Computed values

NaIrSnH6 [F-43m] by r2SCAN meta-GGA -> electronic permittivity by r2SCAN 6.09
bismuth orthoarsenate [Pmn2₁, No. 31] by r2SCAN meta-GGA -> electronic permittivity by r2SCAN 4.31
CsI₂O₅F [Cm, No. 8] by r2SCAN meta-GGA -> electronic permittivity by r2SCAN 3.14
Na₄IBr₃ [Pm-3m, No. 221] by r2SCAN meta-GGA -> electronic permittivity by r2SCAN 2.82
RbSmSe₂ [R-3m, No. 166] by r2SCAN meta-GGA -> electronic permittivity by r2SCAN 5.03
NASICON-type CsZP by r2SCAN meta-GGA -> electronic permittivity by r2SCAN 2.99
double perovskite Ba₂ScNbO₆ by r2SCAN meta-GGA -> electronic permittivity by r2SCAN 4.76
CaInBr₃ [Cmcm, No. 63] by r2SCAN meta-GGA -> electronic permittivity by r2SCAN 4.05